{"compound": "non-crystalline SiO2 carrying 4.1 OH per nm² of surface", "system": "O atom (in a molecule with no bond to the surface; bonded to C and Si; one of 4 alike) of intact adsorbed Si(OEt)4, coverage 0.69 per nm²", "method": "PBEsol ΔSCF on r2SCAN+rVV10 geometries", "remark": "its lab check passed, but had no case like this; one small patch, and a learned potential made the glass; the surface is metastable, as it has a lower form", "O 1s core-electron binding energy (CEBE) from the adsorbate-free substrate's vacuum level on a scale anchored to one measured line [eV]": 537.98, "O 1s BE shift from the substrate signal [eV]": -0.18}
{"compound": "hydroxylated monoclinic HfO2(-111), with 2.3 terminal OH and 2.3 bridging OH per nm²", "system": "surface O atom (bonded to H and Hf, and to Hf of the adsorbate; donating an H bond to O; 0.3 Å above the adsorbate-free surface's top heavy atom) beside intact adsorbed HfCl4, coverage 0.76 per nm²", "method": "r2SCAN ΔSCF on r2SCAN+rVV10 geometries", "remark": "its lab check passed, but had no case like this; partly dissociated, with a bond stretched by over 18%; at best metastable, as a reacted form is lower; a bond of the surface opens", "O 1s core-electron binding energy (CEBE) from the adsorbate-free substrate's vacuum level on a scale anchored to one measured line [eV]": 536.39, "O 1s BE shift from the substrate signal [eV]": 1.18, "initial-state component of the O 1s binding energy shift with respect to the substrate line [eV]": 0.34, "final-state component of the O 1s CLS (referenced to the substrate line) [eV]": 0.84}
{"compound": "amorphous Al2O3 with 7.2 OH per nm²", "system": "surface O atom (bonded to Al, and to Si of the adsorbate; accepting an H bond from O; 0.4 Å below the adsorbate-free surface's top heavy atom) beside reacted SiMe3Cl (split into C3H9Si (on O) and Cl (with no bond to the surface)), coverage 0.90 per nm²", "method": "PBEsol ΔSCF on r2SCAN+rVV10 geometries", "remark": "its lab check passed, but had no case like this; one small patch, and a learned potential made the glass; the surface is metastable, as it has a lower form; other products may be lower", "O 1s core-electron binding energy (CEBE) from the adsorbate-free substrate's vacuum level on a scale anchored to one measured line [eV]": 536.08, "O 1s BE shift from the substrate signal [eV]": 0.04}